Task: estimate the r²SCAN+rVV10 with HSE06 band edges result for the point defect Cu_{i} in beta-TeO2 (optimal growth conditions for forming the defect) (remark: further charges may be stable).
Answer: ΔEf(q = +2) with the Fermi energy at the VBM -1.77 eV, ΔEf(q = +1) with the Fermi energy at the VBM -0.44 eV and ΔEf(q = -1) with the Fermi energy at the VBM 5.07 eV

Q: What does r²SCAN with HSE06 band edges give for the point defect Ca_{i} in CaB4S7 [#31]?
A: The photoluminescence linewidth at 300 K for recombination of a valence-band hole with the defect in charge state +1 is 0.27 eV.

Task: estimate the r2SCAN meta-GGA result for arsenic dissolved at low concentration in δ-HfN (remark: it replaces N; with a chemical potential of -3.23 eV for the replaced atom).
Answer: ΔH_sol (elemental solute reference) 2.02 eV

Task: estimate the r2SCAN meta-GGA result for tin dissolved at low concentration in LaAsS [#62] (remark: it replaces As).
Answer: dissolution enthalpy under solute-saturated conditions 0.59 eV, volume change ΔV 8.8 Å³ per solute atom and impurity moment μ_imp 0.2 μB

Q: What does r2SCAN meta-GGA give for the (131) surface of Nb2B3 [Cmcm] (ending in B over B and Nb)?
A: The tensile surface stress τ averaged over in-plane directions is 4.1 N/m.

Q: What does r²SCAN+rVV10 with HSE06 band edges give for the point defect N_{i} in β-ZrNBr (optimal growth conditions for forming the defect) (remark: further charges may be stable)?
A: The ΔEf(q = +1) with the Fermi energy at the VBM is 3.32 eV, the ΔEf(q = 0) with the Fermi energy at the VBM is 4.39 eV, the ΔEf(q = -1) with the Fermi energy at the VBM is 5.35 eV, the ΔEf(q = -2) with the Fermi energy at the VBM is 7.98 eV and the ΔEf(q = -3) with the Fermi energy at the VBM is 9.51 eV.

Task: estimate the r²SCAN+rVV10 result for a (010)-oriented HgAg2GeSe2S2 surface [#42] (top layer a half layer of Ag, then Se).
Answer: tensile surface stress τ averaged over in-plane directions 0.4 N/m

Task: estimate the r²SCAN with HSE06 band edges result for interstitial H in K2Zn(H2P2O7)2·2H2O [P-1] (in the growth that favours it most).
Answer: defect formation energy at mid-gap 1.34 eV